Simulation summary

When a lone CO molecule on substrate-free graphene with a C6 ring vacancy whose 6 perimeter carbon sites are occupied by nitrogen (in the van der Waals well) is calculated with r²SCAN+rVV10, the O-C bond length in the molecule is 1.135 Å, the largest atomic shift in the 2D host lattice is 0.01 Å and the net spin moment is 0.00 μ_B.